Computed values

## monoclinic Ge5NiPt4Ti5 (space group Cm, no. 8), neutral oxygen interstitial, 45-atom cell, chemical potentials of the pure elements
r2SCAN+rVV10 results
formation energy E_f: -0.62 eV